Computed values

Ag-Hg-Li compound Ag₃HgLi₁₂ (space group Pm-3m) / PBE+D3 (remark: doubtful: it includes the strain energy of another functional's geometry) / formation enthalpy: -0.19 eV atom⁻¹
LaTiO3 (space group R-3c) / GGA-PBE (remark: doubtful: it includes the strain energy of another functional's geometry) / formation enthalpy: -3.19 eV atom⁻¹
CoNi₂PdSi₈ (cobalt nickel palladium silicide) (space group Pmm2) / LDA (remark: doubtful: it includes the strain energy of another functional's geometry) / formation enthalpy: -0.46 eV atom⁻¹
Zn₃Si₂GeP₆ (space group P31m) / SevenNet-l3i5 (machine-learned potential) / formation enthalpy: -0.19 eV atom⁻¹